Q: What does harmonic transition-state theory on rev-vdW-DF2 give for the reaction Ir(MeCp)(cod)* → Ir(cyclo[C(CH2)CHCHCHCH])(cod)* + H* on Ir(211) precovered with 7.7 NH per nm² (1.82 nm² cell, cod: 1,5-cyclooctadiene) (remark: this method missed its lab check on clean surfaces' barriers; may be too fast, as any rise to the separated fragments isn't counted)?
A: The log10 k$_{f}$(200 °C) in s⁻¹ is -1.1, the log10 k$_{f}$(300 °C) in s⁻¹ is 1.3, the log10 k$_{f}$(400 °C) in s⁻¹ is 3.0 and the log10 γ (reaction probability per gas-phase collision with the surface, no blocking by the layer, 300 °C) is -8.1.

Task: estimate the harmonic transition-state theory on rev-vdW-DF2 result for HCO* → CH* + O* on Mo(110) precovered with 10.7 O/nm² (1.12 nm² cell) (remark: this method missed its lab check on clean surfaces' barriers; the layer has a lower arrangement that the search missed).
Answer: log10 k$_{f}$(200 °C) in s⁻¹ 6.7, log10 k$_{f}$(300 °C) in s⁻¹ 7.8, log10 k$_{f}$(400 °C) in s⁻¹ 8.5 and log10 of the reverse rate constant in s⁻¹ at 300 °C, per site at unit coverages -4.3